Computed values

crystal, symmetry, theory, remark, result
La3O8Y, Cm, MACE-MPA-0 (machine-learned potential), -, shear modulus (Hill average) 45.94 GPa; Young's modulus (Hill average) 119.9 GPa; highest zone-centre vibration of the computed cell 753.5 cm⁻¹; energy of mixing from LaO2 and YO2 in the Amm2 structure -3.079 meV/atom; Poisson's ratio (Hill average) 0.305; longitudinal speed of sound in a polycrystal 5.302 km/s
Ta5W2, R-3m, EAM (force field), -, shear modulus (Hill average) 87.18 GPa; Young's modulus (Hill average) 230.9 GPa; elastic constant C11 346.9 GPa; elastic constant C12 163.9 GPa; elastic constant C13 148.8 GPa; elastic constant C33 356.5 GPa
B3GaAlSb5, R3m, PET-OMAD-S (machine-learned potential), -, shear modulus (Hill average) 37.64 GPa; Young's modulus (Hill average) 96.12 GPa; elastic constant C11 119.1 GPa; elastic constant C12 41.20 GPa; elastic constant C13 41.73 GPa; elastic constant C33 165.0 GPa
GeMn2Rh, P4/mmm, PET-OMat-S (machine-learned potential), -, shear modulus (Hill average) 59.87 GPa; Young's modulus (Hill average) 153.5 GPa; elastic constant C11 148.0 GPa; elastic constant C12 101.7 GPa; elastic constant C13 85.03 GPa; elastic constant C33 225.2 GPa
Mg3Y3AgSi2, P-62m, PET-OMat-S (machine-learned potential), -, shear modulus (Hill average) 47.34 GPa; Young's modulus (Hill average) 115.5 GPa; elastic constant C11 125.5 GPa; elastic constant C12 27.12 GPa; elastic constant C13 51.12 GPa; elastic constant C33 108.4 GPa
In7P4As3, R3m, PET-OMAD-S (machine-learned potential), -, shear modulus (Hill average) 28.10 GPa; Young's modulus (Hill average) 72.90 GPa; elastic constant C11 104.8 GPa; elastic constant C12 41.63 GPa; elastic constant C13 33.98 GPa; elastic constant C33 110.8 GPa
Hf3NZr, Pm-3m, MACE-MPA-0 (machine-learned potential), -, shear modulus (Hill average) 59.21 GPa; Young's modulus (Hill average) 156.2 GPa; elastic constant C11 202.7 GPa; elastic constant C12 114.0 GPa; elastic constant C44 71.89 GPa; Poisson's ratio (Hill average) 0.319
CaCl2, Fm-3m, r2SCAN, -, shear modulus (Hill average) 14.88 GPa; Young's modulus (Hill average) 40.06 GPa; energy relative to the Pnnm structure 41.63 meV/atom; Poisson's ratio (Hill average) 0.346; longitudinal speed of sound in a polycrystal 5.082 km/s
Al2As4BIn, R3m, MACE-MPA-0 (machine-learned potential), -, shear modulus (Hill average) 26.91 GPa; Young's modulus (Hill average) 71.70 GPa; elastic constant C11 113.8 GPa; elastic constant C12 55.95 GPa; elastic constant C13 44.11 GPa; elastic constant C33 126.0 GPa
Cs2HgSe, Fm-3m, PET-MAD-S 1.6 (machine-learned potential), -, shear modulus (Hill average) 6.02 GPa; Young's modulus (Hill average) 15.93 GPa; elastic constant C11 18.27 GPa; elastic constant C12 13.49 GPa; elastic constant C44 10.96 GPa; Poisson's ratio (Hill average) 0.324
GeVZn, P4/nmm, SevenNet-l3i5 (machine-learned potential), -, shear modulus (Hill average) 27.61 GPa; Young's modulus (Hill average) 76.79 GPa; elastic constant C11 141.5 GPa; elastic constant C12 97.56 GPa; elastic constant C13 89.84 GPa; elastic constant C33 232.9 GPa
FeMn3, Pm-3m, PET-OMAD-S (machine-learned potential), -, shear modulus (Hill average) 124.2 GPa; Young's modulus (Hill average) 324.6 GPa; highest zone-centre vibration of the computed cell 221.3 cm⁻¹; energy of mixing from Fe and Mn in the Fm-3m structure -25.06 meV/atom; Poisson's ratio (Hill average) 0.306; longitudinal speed of sound in a polycrystal 7.049 km/s
Sr4N2HBr, R-3m, PET-OMAD-S+D3(BJ) (machine-learned potential), -, shear modulus (Hill average) 31.68 GPa; Young's modulus (Hill average) 77.19 GPa; elastic constant C11 104.5 GPa; elastic constant C12 24.81 GPa; elastic constant C13 24.78 GPa; elastic constant C33 63.83 GPa
AsPtSc, F-43m, PBEsol, -, shear modulus (Hill average) 49.03 GPa; Young's modulus (Hill average) 130.8 GPa; elastic constant C11 177.9 GPa; elastic constant C12 108.7 GPa; elastic constant C44 61.88 GPa; Poisson's ratio (Hill average) 0.335
NNiSiSr, P4/nmm, SevenNet-0 (machine-learned potential), doubtful: it relaxed to a cell whose proportions differ from the given one's by over 8%, shear modulus (Hill average) 33.02 GPa; Young's modulus (Hill average) 88.98 GPa; elastic constant C11 130.9 GPa; elastic constant C12 71.65 GPa; elastic constant C13 83.61 GPa; elastic constant C33 138.1 GPa
CuPd6Pt, Fm-3m, EAM (force field), -, shear modulus (Hill average) 56.84 GPa; Young's modulus (Hill average) 154.7 GPa; elastic constant C11 228.0 GPa; elastic constant C12 163.5 GPa; elastic constant C44 83.05 GPa; Poisson's ratio (Hill average) 0.361
MnNa2Se4Sn, I-4, r2SCAN, -, shear modulus (Hill average) 6.84 GPa; Young's modulus (Hill average) 18.77 GPa; largest spin moment on one atom 4.404 μB; Poisson's ratio (Hill average) 0.372; longitudinal speed of sound in a polycrystal 2.971 km/s; transverse speed of sound in a polycrystal 1.340 km/s
GdO4Sb, P2/c, PBEsol, -, shear modulus (Hill average) 71.20 GPa; Young's modulus (Hill average) 180.5 GPa; largest spin moment on one atom 6.855 μB; Poisson's ratio (Hill average) 0.268; longitudinal speed of sound in a polycrystal 5.497 km/s; transverse speed of sound in a polycrystal 3.096 km/s
CsNa2Sc3Se6, Cm, PET-OMat-S (machine-learned potential), -, shear modulus (Hill average) 17.90 GPa; Young's modulus (Hill average) 46.50 GPa; Poisson's ratio (Hill average) 0.299; longitudinal speed of sound in a polycrystal 3.892 km/s; transverse speed of sound in a polycrystal 2.085 km/s; elastic Debye temperature 232.6 K
ordered In0.25Ga0.75Sb, R3m, PET-OMat-S (machine-learned potential), -, shear modulus (Hill average) 23.51 GPa; Young's modulus (Hill average) 58.88 GPa; elastic constant C11 73.38 GPa; elastic constant C12 23.50 GPa; elastic constant C13 19.55 GPa; elastic constant C33 84.37 GPa
AuAgIn2, Pm, SevenNet-0 (machine-learned potential), -, shear modulus (Hill average) 7.61 GPa; Young's modulus (Hill average) 21.79 GPa; Poisson's ratio (Hill average) 0.432; longitudinal speed of sound in a polycrystal 2.523 km/s; transverse speed of sound in a polycrystal 0.875 km/s; elastic Debye temperature 105.2 K
ordered HgS0.375Se0.625, R3m, PBEsol, -, shear modulus (Hill average) 14.69 GPa; Young's modulus (Hill average) 40.42 GPa; elastic constant C11 79.11 GPa; elastic constant C12 43.68 GPa; elastic constant C13 39.16 GPa; elastic constant C33 85.99 GPa
AgLaO, P4/nmm, SevenNet-0 (machine-learned potential), -, shear modulus (Hill average) 9.97 GPa; Young's modulus (Hill average) 28.26 GPa; elastic constant C11 93.71 GPa; elastic constant C12 45.63 GPa; elastic constant C13 45.25 GPa; elastic constant C33 62.65 GPa
Mg4ScAg, P4/mmm, MACE-MPA-0 (machine-learned potential), -, shear modulus (Hill average) 20.98 GPa; Young's modulus (Hill average) 54.79 GPa; elastic constant C11 73.87 GPa; elastic constant C12 28.40 GPa; elastic constant C13 42.85 GPa; elastic constant C33 49.62 GPa